[v2-sregTM] SnPt2S3Se3 (P3m1): mean electron mass = 0.53 electron masses
[optPBE-vdW] Y2Si2O7 (Fd-3m, No. 227): mean electron mass = 1.31 electron masses
[r²SCAN] Mg2HgZnS4 (R3m, No. 160): mean electron mass = 0.21 electron masses
[LDA] C4H4I2HgN2 (C2/c, No. 15): mean electron mass = 0.52 electron masses
[revTPSS] YScGe2O7 (C2): mean electron mass = 0.46 electron masses
[r²SCAN] Y2SnTe4 (Cm, No. 8), P = 1 GPa: mean electron mass = 0.37 electron masses
[GGA-PBEsol] MgCd2Zn3Te6 (Pmm2): mean electron mass = 0.09 electron masses
[GGA-PBEsol] Ba2TlPCl2 (P-6m2), +3% biaxial strain in the (0001) plane: mean electron mass = 0.33 electron masses
[GLLB-SC] CaBaP2Te3Se3 (P1, No. 1): mean electron mass = 0.73 electron masses
[SCAN] InAl2P3 (C2/m, No. 12), P = 0.5 GPa (remark: doubtful): mean electron mass = 0.25 electron masses
[r²SCAN] La6BiSbS6 (Cm, No. 8): mean electron mass = 0.51 electron masses
[EV93] Pb2ZnS3 (I4/mmm, No. 139): mean electron mass = 0.25 electron masses
[r2SCAN+SOC] KBe4As3 (P4/mmm, No. 123): mean electron mass = 0.40 electron masses
[WC] Cd3Zn2Se2Te3 (R3m), +2.25% shear strain between [1-100] and [0001]: mean electron mass = 0.06 electron masses
[rVV10] C12H12N2Te2 (P-1), +2.4% uniaxial strain along [001]: mean electron mass = 0.88 electron masses
[r²SCAN] CaMgSi2P4 (I-4, No. 82): mean electron mass = 0.38 electron masses
[r2SCAN+D3(BJ)] Kr (Fm-3m, No. 225), P = 4 GPa: mean electron mass = 0.37 electron masses [observed: Kr (solid, Fm-3m) at ambient pressure: electron mass = 0.5 m_e (from Wannier series of methyl iodide impurity, impurity absorption spectra)]
[r²SCAN] BaSiBr6 (Fm-3m, No. 225) (remark: doubtful): mean electron mass = 0.48 electron masses
[HSE06] CsRbNaAs (P63mc, No. 186), P = 4 GPa: mean electron mass = 0.19 electron masses
[GGA-PBEsol] BaSrZrS4 (P21/m): mean electron mass = 0.65 electron masses
[GGA-PBEsol] Mg2Zn3Se2O3 (P1), on the lattice of Mg2Zn3S2O3: mean electron mass = 0.17 electron masses
[GGA-PBEsol] SrSbAsO6 (P-31m, No. 162): mean electron mass = 0.51 electron masses
[LDA] KLiNb2O6 (Amm2, No. 38): mean electron mass = 0.56 electron masses
[r²SCAN] Cd2HgZnS4 (Pm): mean electron mass = 0.13 electron masses
[GGA-PBEsol] wolframite InNbO4, [100] axis strained by +1.6%, remaining dimensions unchanged: mean electron mass = 1.07 electron masses
[HISS] LiLa2FeO6 (R-3, No. 148) (remark: not the ground state): mean electron mass = 1.50 electron masses
[rVV10] α-KrF2, P = 1 GPa: mean electron mass = 0.92 electron masses
[mTASK] C11H15CuCl2N2O2 (P1) (remark: doubtful): mean electron mass = 8.89 electron masses
[r²SCAN] ScAl4N5 (Immm), -3.6% biaxial strain in the (001) plane: mean electron mass = 0.49 electron masses
[GGA-PBEsol] Mg3LuSc2N3O3 (C2/m, No. 12): mean electron mass = 0.19 electron masses
[HSE06] Ag2HfSO6 (Fm-3m): mean electron mass = 0.34 electron masses
[rev-vdW-DF2] Sn3Ge5Se8 (P1, No. 1): mean electron mass = 0.24 electron masses